Compound & Space group & Method & Single-crystal elastic constant C11 [GPa] & Single-crystal elastic constant C12 [GPa] & Single-crystal elastic constant C13 [GPa] & Single-crystal elastic constant C33 [GPa] & Single-crystal elastic constant C44 [GPa] & Single-crystal elastic constant C14 [GPa] \\
\hline
CH3O4PZn & R-3 & r2SCAN+rVV10 & 80.7 & 27.5 & 20.8 & 74.7 & 32.4 & 6.7 \\